With r²SCAN, we obtain for the point defect Cd_Zr in monoclinic zirconia (net spin 1 μB at charge +1 and 0 μB at charge 0) (remark: the same atoms are lower as another defect) a configuration-coordinate difference ΔQ between the q = +1 and q = 0 equilibrium geometries of 2.05 amu^½ Å and a maximum ionic displacement between the +1 and 0 charge states of 0.23 Å.

Calculations on a Ga atom (neighbours O at 1.84, 1.86, 1.87 and 1.89 Å; nearest metal Ga at 2.84 Å; 6.2 Å from the defect) at an O vacancy holding one H (charge 0; as H on metal; the missing O was bonded to 1 In, 1 Ga and 1 Zn; nearest metals Zn at 2.3 Å, Ga at 2.4 Å, In at 2.6 Å, Ga at 2.9 Å and Zn at 3.1 Å) in amorphous In-Ga-Zn-O (In:Ga:Zn = 1:4:1) with r²SCAN (remark: a learned potential made the glass; this form is never the stable one in HSE06) yield a s-projected atomic spin population (PAW sphere) of 0.003 electrons, a np↑ − np↓ within the atomic PAW sphere of 0.002 electrons and a d spin density integrated over the atom's PAW sphere of 0.001 electrons.

Calculations on substitutional F at the O site in a-InGaZnO with In:Ga:Zn = 4:2:3 (mean over sites) with DD-PBE0 + transition-state theory with r2SCAN prefactors (remark: a learned potential made the glass; not checked against measurements; a lower hop is often missed; one hop doesn't show how mobile it is) yield a log10 of the lowest-barrier hop rate per second, charge +1, F moving to another site, at 100 °C of -9.4, a log10 of the lowest-barrier hop rate per second, charge +1, F moving to another site, at 250 °C of -2.9 and a log10 of the lowest-barrier hop rate per second, charge +1, F moving to another site, at 400 °C of 0.7.

Calculations on a surface O atom (bonded to H, and to Zr of the adsorbate; accepting an H bond from O, donating an H bond to O; 1.5 Å below the adsorbate-free surface's top heavy atom) beside the adsorbed product of the step O-H* + O-Zr(NMe2)3* → (O)2Zr(NMe2)2* + HNMe2 (earlier: Zr(NMe2)4 binds at O-H and loses NMe2 as HNMe2) on amorphous InGaZnO4 with 6.9 OH per nm² (coverage 0.86 per nm²) with r2SCAN on r2SCAN+rVV10 geometries (remark: one small patch, and a learned potential made the glass; the surface is metastable, as it has a lower form; the product may have lower forms) yield a ground-state Bader charge of O of -1.39 e and a Bader charge on O in the core-hole state, including the charge of the hole of -0.88 e.

Calculations on SiH3N(CH3)2* → N(CH3)2* + SiH3* on I-precovered, Si-terminated NbSi2(10-12) (5.2 I/nm²) (1.53 nm² cell) with harmonic transition-state theory on RPBE//rev-vdW-DF2 (remark: an adsorbed state may be short-lived; the layer rearranges into a higher form than its reference, and a lower one may exist; may be too fast, as any rise to the separated fragments isn't counted; further bonds break past the saddle; the reactant is unbound in this method, so this means little) yield a log10 of the forward rate coefficient in s⁻¹ at 200 °C of -1.3, a log10 of the forward rate coefficient in s⁻¹ at 300 °C of 1.0 and a log10 of the forward rate coefficient in s⁻¹ at 400 °C of 2.6.

Calculations on the point defect B_Bi in paraguanajuatite (bismuth selenide) with HSE06 yield a nearest-neighbor B-Se distance (charge state 0) of 1.96 Å and an off-centre displacement of the B atom at charge 0 of 1.13 Å.

Calculations on an O atom (bonded to 2 Ga and 1 Zn; 3.89 Å from the defect) at an O vacancy holding one H (charge +1; as H on metal; the missing O was bonded to 2 In, 1 Ga and 1 Zn; nearest metals Zn at 2.0 Å, In at 2.2 Å, In at 2.3 Å, Ga at 2.5 Å and In at 3.3 Å) in amorphous In-Ga-Zn oxide (In:Ga:Zn = 1:2:1) with r²SCAN (remark: not checked against measurements; a learned potential made the glass; without the cell's charged background, about 0.2 eV higher per unit of positive charge; with the core hole its sign may differ) yield an initial-state O 1s core-level shift (CLS) from the mean O binding energy in the defect-free film of -0.29 eV and a defect-induced initial-state shift in the O 1s binding energy of the same atom of -0.13 eV.

Calculations on interstitial H (charge +1; 1.5 Å into the amorphous SiO2 from the interface; nearest its centre are H at 0.0 Å, O at 1.0 Å and O at 2.0 Å) in a stack of all-amorphous Al2O3-on-SiO2 stack with PBEsol on HSE06 geometries (remark: atoms' shifts narrowly missed their lab check; one small model of the interface; includes a wider rearrangement of the stack) yield a defect-induced O 1s XPS binding energy shift in the initial-state approximation for the one atom of the lower-valued of 2 types located 3.5 Å from the center of the defect of 0.10 eV.

Calculations on nitrogen vacancy near the Al2SiO5/GaN(0001) interface (6.1 Å into the GaN from interface 2, the N face, (000-1), of GaN against Al2SiO5, at a site bonded to 4 Ga) with HSE06 (remark: one site in one model; one charge is only metastable; this method missed its lab check; includes rebonding) yield a Franck–Condon (vertical) charge transition level, +1 → 0, above the GaN valence band edge of 3.98 eV, an E_relax after vertical transition (+1 → 0) of 0.60 eV, a Franck–Condon (vertical) charge transition level, 0 → +1, above the GaN valence band edge of 2.30 eV, an E_relax after vertical transition (0 → +1) of 1.09 eV and a configuration-coordinate difference ΔQ between the +1 and 0 charge states of 9.0 amu^½ Å.

Calculations on the reaction Al(Me-amd)(CH3)2* → Al(CH3)2* + Me-amd* on Al/Cu-terminated θ-CuAl2(101) (Me-amd: N,N'-dimethylacetamidinate) with harmonic transition-state theory on r2SCAN+rVV10//rev-vdW-DF2 (remark: the same calculation in rev-vdW-DF2 missed its lab check on barriers) yield a log10 of the forward rate coefficient in s⁻¹ at 200 °C of 11.6, a log10 of the forward rate coefficient in s⁻¹ at 300 °C of 12.1, a log10 of the forward rate coefficient in s⁻¹ at 400 °C of 12.2, a log10 of the reverse reaction rate per site in s⁻¹ at unit coverages and 300 °C of 13.0 and a log10 of the reactive sticking coefficient at 300 °C of 0.0.

Calculations on the conversion of one adsorbed H2O2 to 2 adsorbed OH species on the rhodium (111) surface precovered by CO at an areal density of 9.9 per nm² (1.01 nm² cell) with harmonic transition-state theory on rev-vdW-DF2 (remark: this method missed its lab check on clean surfaces' barriers) yield a log10 of the forward rate coefficient in s⁻¹ at 200 °C of 11.0, a log10 of the forward rate coefficient in s⁻¹ at 300 °C of 11.3, a log10 of the forward rate coefficient in s⁻¹ at 400 °C of 11.4 and a log10 of the reverse reaction rate per site in s⁻¹ at unit coverages and 300 °C of -8.0.

Calculations on niobium phosphide [I41md] (NbAs-type structure, in shear on (001) along [110], other stresses relaxed) with r²SCAN yield a strain along the plane normal under 1.4% shear of 0.0 %, a strain along the plane normal under 3.5% shear of 0.1 %, a strain along the plane normal under 7% shear of 0.4 %, a strain along the plane normal under 10.5% shear of 1.0 %, a strain along the plane normal under 14% shear of 1.8 % and a strain along the plane normal under 17.5% shear of 2.9 %.

Calculations on interstitial Ca in amorphous La2Si2O7 (mean over cells' lowest sites) with HSE06 on r2SCAN geometries (remark: not checked against measurements; a learned potential made the glass; a charge between them is left out, as it didn't stay on the guest) yield a (2+/0) level relative to the valence band maximum of 4.75 eV.

Calculations on Co2MoB4 [Immm] with r2SCAN+SOC + Boltzmann transport (remark: the same calculation in r2SCAN missed its lab check) yield a ρa(295 K), phonon-limited of 10.9 μΩ cm, a ρb(295 K), phonon-limited of 8.92 μΩ cm, a phonon-limited electrical resistivity along c at 295 K of 15.0 μΩ cm and an orientationally averaged phonon-limited resistivity at 295 K of 11.1 μΩ cm.

With LAK on r2SCAN geometries, we obtain for Ia-3 In2O3 with 9.5×10²⁰ Se atoms/cm³ occupying 2.08% of the O positions (periodic array of neutral dopants, at the undoped r2SCAN lattice, no spin-orbit coupling) (remark: not checked against measurements) a theoretical first moment of the Se p gap-state energy referenced to the VBM of 0.57 eV, a theoretical bottom of the Se p level in the gap, above the valence band edge of 0.20 eV, a theoretical top of the Se p impurity level in the band gap, relative to the valence band maximum of 0.74 eV, an electron occupancy of the Se p-derived defect level in the gap of 100 % and a projected weight on Se of the Se p-orbital gap state of 28 %.

Calculations on SiCl2F2 adsorbed on the Si/Ti termination of Ti5Si3(0001) with optB88-vdW//rev-vdW-DF2 (remark: the same calculation in rev-vdW-DF2 missed its lab check; the program warned about an electronic state) yield an adsorption energy E_ads (negative = bound) of -2.19 eV and a formation energy relative to HF(g), SiH4(g), HCl(g) and H2(g) of -6.47 eV.

Calculations on an N atom (bonded to 2 C and Zr) of intact adsorbed Zr(NEtMe)4 on β-Si3N4 (0001) surface without adsorbates (coverage 0.67 per nm²) with r2SCAN ΔSCF on r2SCAN+rVV10 geometries (remark: not checked against measurements; the surface is metastable, as it has a lower form; partly dissociated, with a bond stretched by over 18%) yield a N 1s photoemission binding-energy shift ΔEb from the N site bonded to 2 C and Zr in an isolated TEMAZr molecule of 0.66 eV, an initial-state part of the N 1s shift (relative to N bonded to 2 C and Zr in gaseous Zr(NEtMe)4) of 1.72 eV and a final-state (screening) part of the N 1s shift (relative to N bonded to 2 C and Zr in gaseous Zr(NEtMe)4) of -1.06 eV.

Calculations on Ti on an Al site at the Σ9 (221)[1-10] symmetric tilt grain boundary of CsCl-structured RuAl (one solute atom per 0.80 nm²) with r²SCAN (remark: not checked against measurements; the fracture surfaces are metastable) yield a Rice-Wang strengthening energy per solute atom (positive = strengthening, negative = embrittling), solute in its most stable site on either fracture surface of -0.06 eV, a Δ(2γ_int), solute at its most stable site on either fracture surface of -0.01 J m⁻² and a fracture-surface segregation energy, lowest over the sites of both surfaces, relative to substitutional solute in bulk RuAl (negative = attractive) of -0.01 eV.

With r²SCAN, we obtain for the (As_Si–Sb_Si) defect complex in diamond cubic silicon (net spin 1 μB at charge +1 and 0 μB at charge 0) (remark: it has rearranged away from the named sites; the pair isn't bound at some charges; such values missed their lab check) an energy released on relaxing charge state +1 from the equilibrium geometry of charge state 0 to its own of 0.68 eV.

With PBEsol ΔSCF on r2SCAN+rVV10 geometries, we obtain for a Br atom (bonded to Ta; Br-Ta 2.40 Å) of intact adsorbed TaBr5 on (101)-oriented α-cristobalite SiO2 with a single-silanol surface concentration of 4.9 × 10¹⁴ cm⁻² (coverage 0.61 per nm²) (remark: its lab check passed, but had no case like this) an EB(Br 3d5/2) (adsorbate-free surface E_vac = 0, calibrated to one experimental line) of 75.20 eV.

Calculations on an extra Ni atom in hydrogenated amorphous carbon (a-C:H) with 36% H (charge 0, mean over cells' lowest sites) with r²SCAN (remark: the glass is a bond-switching model) yield a QB(Ni) of 0.48 e and a net spin moment of 0.0 μB.

Calculations on TaCl5 adsorbed on the Al-terminated Al3Ta(110) surface pre-covered by 7.2 Cl nm⁻² (1.4 nm² cell) with rev-vdW-DF2 (remark: this method missed its lab check on clean surfaces; the surface itself rearranges; the layer rearranges into a lower form than its reference; may include a further rebuilding of the surface; it binds differently on the clean surface) yield a ΔE_ads relative to the clean surface (positive = weaker adsorption) of 1.62 eV.

With r2SCAN on r2SCAN+rVV10 geometries, we obtain for the reaction Ge-Se + HCl → Ge-Cl + H-Se of one molecule with one Ge-Se bond in vitreous GeSe (at one 2.41 Å bond picked for a low transition state, with the attacked Ge bonded to 1 Se and 3 Ge, and the leaving Se to 2 Ge at an angle of 113° to the bond) (remark: the same calculation in r2SCAN+rVV10 missed its lab check on reaction energies; a learned potential made the glass; the attacked bond doesn't fully break) a reaction energy relative to the gas-phase molecule and the pristine glass (negative = exothermic) of 0.37 eV.

With DD-PBE0 on HSE06 geometries, we obtain for the (Zr_Y–Va_Y) defect complex in bixbyite yttrium oxide (charge -1, spin 1/2, on the Y site with 6 O at a mean 2.28 Å and the Y site with 6 O at a mean 2.28 Å, about C1 symmetry, nucleus: O with 3 Y at 2.15 to 2.20 Å, 3.19 Å from the atom with the most spin) (remark: this charge is never the stable one) an isotropic part of the ¹⁷O hyperfine tensor of -3.01 MHz, an axial component of the ¹⁷O hyperfine tensor, (A∥ − A_iso)/2 of -3.57 MHz, a ¹⁷O quadrupole coupling constant of -1.43 MHz and an atomic spin population (Voronoi partitioning) of 0.020 electrons.

Calculations on the reaction Si-O + CH3OH → Si-OCH3 + H-O of one molecule with one Si-O bond in amorphous Si40O40N18C10H14 cell representing SiOCN with 11 at.% H (at the bond with the lowest transition state found) with r2SCAN on r2SCAN+rVV10 geometries (remark: barely checked against measurements; the glass is a bond-switching model; probably about 0.2 eV too low, to judge by coupled cluster on molecules) yield an activation energy Ea from the lowest-energy pre-reaction state at the bond of 0.84 eV.

With HSE06 on r2SCAN geometries, we obtain for an In atom (neighbours O at 2.06, 2.18, 2.20, 2.20 and 2.31 Å; nearest metal Ga at 2.99 Å; 3.96 Å from the defect) at an O vacancy (charge +2; the missing O was bonded to 3 In and 1 Ga; nearest metals In at 2.3 Å, In at 2.3 Å, Ga at 2.5 Å, In at 2.9 Å and Ga at 3.6 Å) in a-InGaO (In:Ga = 1:2) (remark: such values missed their lab check, which had only other elements; a learned potential made the glass; includes a lasting rearrangement of the glass) a ¹¹⁵In quadrupole coupling C_Q (eQV_zz/h) of -275 MHz and an electric-field-gradient (EFG) asymmetry η of 0.38.

With r²SCAN, we obtain for an In atom (bonded to 6 O; 3.22 Å from the defect) at an O vacancy (charge +2; the missing O was bonded to 2 In and 1 Ga; nearest metals Ga at 2.6 Å, In at 2.6 Å, In at 2.8 Å, In at 3.2 Å and In at 3.4 Å) in a-InGaO (In:Ga = 2:1) (remark: such values missed their lab check, which had only other elements; a learned potential made the glass; includes a lasting rearrangement of the glass; the sign means little, as η is near 1) a ¹¹⁵In quadrupole coupling C_Q (eQV_zz/h) of -193 MHz and an electric-field-gradient (EFG) asymmetry η of 0.98.

With LAK on r2SCAN geometries, we obtain for 2H-CdSe (P6₃mc) doped with Br at 6.25% of the Se sites (1.1×10²¹ Br per cm³) (periodic array of neutral dopants, at the undoped r2SCAN+rVV10 lattice, no spin-orbit coupling) (remark: not checked against measurements) a free-electron count per dopant of 1.

With PBEsol on HSE06 geometries, we obtain for the (Ca_Hf–N_O) defect complex in m-hafnium oxide (charge +1, spin 1, on the O site with 3 Hf at a mean 2.08 Å, about C1 symmetry, nucleus: Hf with 7 O at 2.06 to 2.30 Å and 1 N at 2.93 Å, 2.93 Å from the atom with the most spin) an atomic spin population (Voronoi partitioning) of 0.009 electrons.

Calculations on C2H4 on the clean rutile TiO2(110) surface (coverage 0.87 per nm², intact) with ωB97M-V//r2SCAN+rVV10 (remark: depends on the slab's thickness) yield an adsorption energy (negative if bound) of -0.65 eV.

With r2SCAN-D4/SMD//B3LYP-D4, we obtain for the attack of two HF molecules in water that cleaves the Si–O bond of Si(OSiH3)3-OSiH3 (a molecular model of SiO2) (3 further explicit waters, etchant at 1 mol/L, its parts already together, associative path) (remark: this method missed its lab check) a free energy of the pre-reaction complex with respect to the isolated reactants at 25 °C of 32.8 kJ/mol, a ΔG at 25 °C from the separated reactants to the first transition state (Si–F bond formation with hydrogen transfer) of 62.0 kJ/mol, a G(first intermediate, adduct) − G(separated reactants) at 25 °C of 56.8 kJ/mol, a Gibbs energy ΔG of the 2nd intermediate (addition complex) relative to the infinitely separated reactants at 25 °C of 51.6 kJ/mol, a free energy of adduct intermediate IM3 with respect to the isolated reactants at 25 °C of 55.8 kJ/mol and a relative Gibbs energy of TS3 (Si-O scission, 25 °C, separated reactants = 0) of 57.4 kJ/mol.

Calculations on gaseous WHF5 (name: pentafluorohydridotungsten) with G0W0@ωB97X-D3(BJ)//ωB97X-D3(BJ) (remark: not checked against measurements) yield an electron binding energy of occupied level 7, numbered downward from the highest with degenerate levels taken together of 18.0 eV, an electron binding energy of occupied level 8, numbered downward from the highest with degenerate levels taken together of 18.3 eV, an electron binding energy of occupied level 9, numbered downward from the highest with degenerate levels taken together of 18.8 eV, an electron binding energy of occupied level 10, numbered downward from the highest with degenerate levels taken together of 37.2 eV and an electron binding energy of occupied level 11, numbered downward from the highest with degenerate levels taken together of 38.0 eV.